Calculated properties

| Formula | Space group | Case | Theory | Result |
|---|---|---|---|---|
| Ca1 F6 In1 V1 | P312 | - | PBEsol+DMFT | largest lasting moment of a d shell in the paramagnet 1.964 μB; largest instantaneous moment of a d shell 2.081 μB |
| Ag1 F6 Mn1 | R-3 | on the lattice of ReAgF6 | PBEsol+DMFT | largest lasting moment of a d shell in the paramagnet 3.003 μB; largest instantaneous moment of a d shell 3.174 μB |
| Mo4 Nb1 Ti1 | Cmmm | - | PBEsol+DMFT | largest lasting moment of a d shell in the paramagnet 0.079 μB; largest instantaneous moment of a d shell 1.752 μB; mass enhancement of the quasiparticles 1.105 |
| N1 Sb1 Ti2 | P6₃/mmc | - | PBEsol+DMFT | largest lasting moment of a d shell in the paramagnet 0.108 μB; largest instantaneous moment of a d shell 1.572 μB; mass enhancement of the quasiparticles 1.163 |
| L21 HfPd₂Al | - | - | PBEsol+DMFT | largest lasting moment of a d shell in the paramagnet 0.022 μB; largest instantaneous moment of a d shell 0.784 μB; mass enhancement of the quasiparticles 1.014 |
| Pd3Ag | Pm-3m | -0.75% biaxial strain in the (001) plane | PBEsol+DMFT | largest lasting moment of a d shell in the paramagnet 0.095 μB; largest instantaneous moment of a d shell 0.684 μB; mass enhancement of the quasiparticles 1.191 |
| Pt1 Ti1 Zn1 | P4/nmm | - | PBEsol+DMFT | largest lasting moment of a d shell in the paramagnet 0.193 μB; largest instantaneous moment of a d shell 1.619 μB; mass enhancement of the quasiparticles 1.191 |
| C1 N2 Ta1 Ti2 | Cm | - | PBEsol+DMFT | largest lasting moment of a d shell in the paramagnet 0.219 μB; largest instantaneous moment of a d shell 1.447 μB; mass enhancement of the quasiparticles 1.178 |
| AgNi5 | Pmmm | on the lattice of AgCu5 | PBEsol+DMFT | largest lasting moment of a d shell in the paramagnet 0.451 μB; largest instantaneous moment of a d shell 1.047 μB; mass enhancement of the quasiparticles 2.785 |
| Al2 Fe1 Ir2 Pd1 Ti2 | P-4m2 | +2% biaxial strain in the (001) plane | PBEsol+DMFT | largest lasting moment of a d shell in the paramagnet 0.703 μB; largest instantaneous moment of a d shell 1.795 μB; mass enhancement of the quasiparticles 1.642 |
| Se1 Te3 Ti1 V1 | P3m1 | - | PBEsol+DMFT | largest lasting moment of a d shell in the paramagnet 0.849 μB; largest instantaneous moment of a d shell 2.024 μB; mass enhancement of the quasiparticles 1.757 |
| Ni2 Sn1 Zr2 | Cmmm | - | PBEsol+DMFT | largest lasting moment of a d shell in the paramagnet 0.032 μB; largest instantaneous moment of a d shell 1.038 μB; mass enhancement of the quasiparticles 1.093 |
| Co2 Mg2 O5 Zn1 | Imm2 | - | PBEsol+DMFT | largest lasting moment of a d shell in the paramagnet 2.858 μB; largest instantaneous moment of a d shell 2.882 μB |
| LaNiO3 | Imma | +2.25% shear strain between [010] and [001] | PBEsol+DMFT | largest lasting moment of a d shell in the paramagnet 0.562 μB; largest instantaneous moment of a d shell 1.346 μB; mass enhancement of the quasiparticles 2.622 |
| Ge2 Pd1 S4 Se1 Te1 | P1 | - | PBEsol+DMFT | largest lasting moment of a d shell in the paramagnet 0.035 μB; largest instantaneous moment of a d shell 0.954 μB |
| PtPd | P-6m2 | - | PBEsol+DMFT | largest lasting moment of a d shell in the paramagnet 0.108 μB; largest instantaneous moment of a d shell 0.749 μB; mass enhancement of the quasiparticles 1.103 |
| Co4 Pd3 Pt1 | I4/mmm | - | PBEsol+DMFT | largest lasting moment of a d shell in the paramagnet 1.802 μB; largest instantaneous moment of a d shell 1.964 μB |
| CoI3 | R-3 | at 3 GPa | PBEsol+DMFT | largest lasting moment of a d shell in the paramagnet 0.000 μB; largest instantaneous moment of a d shell 1.290 μB |
| C3 Ta1 Ti1 W1 | P3m1 | - | PBEsol+DMFT | largest lasting moment of a d shell in the paramagnet 0.065 μB; largest instantaneous moment of a d shell 1.509 μB; mass enhancement of the quasiparticles 1.024 |
| TaMoN2 | Pmm2 | - | PBEsol+DMFT | largest lasting moment of a d shell in the paramagnet 0.139 μB; largest instantaneous moment of a d shell 1.686 μB; mass enhancement of the quasiparticles 1.089 |
| S3 Ti1 | Cmcm | -0.75% biaxial strain in the (010) plane | PBEsol+DMFT | largest lasting moment of a d shell in the paramagnet 0.075 μB; largest instantaneous moment of a d shell 1.487 μB |
| Cs1 H1 Ni1 | Cmcm | on the lattice of FrNiH | PBEsol+DMFT | largest lasting moment of a d shell in the paramagnet 0.114 μB; largest instantaneous moment of a d shell 0.868 μB; mass enhancement of the quasiparticles 1.491 |
| Heusler Co2MnGa | Fm-3m | -0.8% uniaxial strain along [110] | PBEsol+DMFT | largest lasting moment of a d shell in the paramagnet 3.268 μB; largest instantaneous moment of a d shell 3.485 μB |
| TiNbO4 | Cmmm | - | PBEsol+DMFT | largest lasting moment of a d shell in the paramagnet 0.190 μB; largest instantaneous moment of a d shell 1.445 μB; mass enhancement of the quasiparticles 1.188 |